Sb₃AsTe₃ (space group R-3m) | r2SCAN+rVV10 | Sb 5s orbital occupancy per atom: 1.9 | occupied Sb 5s band center relative to the Fermi level: -9.48 eV | Sb 5p orbital occupancy per atom: 2.8 | occupied Sb 5p band center relative to the Fermi level: -4.18 eV | As 4s orbital occupancy per atom: 1.8 | occupied As 4s band center relative to the Fermi level: -11.01 eV